{"formula": "Bi4 Pt2 Rh1", "case": "(001)-oriented film, about 12 Å thick (on the ordered crystal's own axes), with Sb for the outermost Bi", "xc": "GGA-PBEsol", "density of states N(E) averaged over approximately E_F ± 0.2 eV [states/eV per atom]": 0.558}
{"formula": "Mg1 Ni1 Rh2(100) surface", "sg": "#119", "case": "5.6 Å film", "xc": "GGA-PBEsol", "WF [eV]": 4.6}
{"formula": "HgZn4S2Te3", "sg": "Cm", "case": "neutral S-on-Te antisite (next to 1 Hg and 3 Zn), 30-atom cell", "xc": "rev-vdW-DF2", "calculated largest energy gap near the Fermi level [eV]": 0.260, "calculated highest occupied to lowest unoccupied eigenvalue gap [eV]": 0.260}
{"formula": "Sc2Pd2Ag", "sg": "P4/mbm", "xc": "PET-OMAD-S (machine-learned potential)", "ΔE_f [eV/atom]": -0.7}